Calculated properties

| Crystal | Symmetry | Case | Method | Closest chromium–oxygen distance, charge state -1 [angstrom] | Displacement of Cr from the lattice site in charge state -1 [angstrom] | Closest chromium–oxygen distance, charge state -2 [angstrom] | Displacement of Cr from the lattice site in charge state -2 [angstrom] | Closest chromium–oxygen distance, charge state -4 [angstrom] | Displacement of Cr from the lattice site in charge state -4 [angstrom] |
|---|---|---|---|---|---|---|---|---|---|
| PbZrO3 | Pbam | Cr on Zr's site | hybrid DFT (HSE06) | 2.01 | 0.06 | 2.05 | 0.03 | 1.96 | 0.84 |